Formula; System; Functional; Remark; Result
T-phase (P42/nmc) ZrO₂ (100) film with 8 layers of metal ions and vacuum on both sides; indexed with a = 3.6 Å, b = 3.6 Å, c = 5.2 Å, coverage of 5 H₂O per 37 Å² on each surface; r2SCAN+rVV10; not checked against measurements; "spacing between cation layers 1 and 2 (counted from the surface, mean of both faces) 1.696 Å; spacing between cation layers 2 and 3 (counted from the surface, mean of both faces) 1.847 Å; spacing between cation layers 3 and 4 (counted from the surface, mean of both faces) 1.760 Å; spacing between cation layers 4 and 5 (counted from the surface, mean of both faces) 1.833 Å"
a free-standing (001) film of 3 cation layers cut from polar orthorhombic (Pca21) HfO2; polar axis c, with 1 × (OH⁻ added on the positive face and H⁺ added on the negative face) per 26 Å² cell; r2SCAN+rVV10; not checked against measurements; "spacing between cation layers 1 and 2 (counted from the polarization's positive face) 2.433 Å; spacing between cation layers 2 and 3 (counted from the polarization's positive face) 2.466 Å"
vacuum-separated Hf₀.₅Zr₀.₅O₂ (111) slab containing 8 cation layers and constructed from the monoclinic structure (space group P21/c); alternating planes of hafnium and zirconium, lateral lattice allowed to relax, areas as originally cut, pristine surfaces; r2SCAN+rVV10; not checked against measurements; "spacing between cation layers 1 and 2 (counted from the face with the higher vacuum level) 2.837 Å; spacing between cation layers 2 and 3 (counted from the face with the higher vacuum level) 2.850 Å; spacing between cation layers 3 and 4 (counted from the face with the higher vacuum level) 2.848 Å; spacing between cation layers 4 and 5 (counted from the face with the higher vacuum level) 2.847 Å; spacing between cation layers 5 and 6 (counted from the face with the higher vacuum level) 2.849 Å; spacing between cation layers 6 and 7 (counted from the face with the higher vacuum level) 2.850 Å"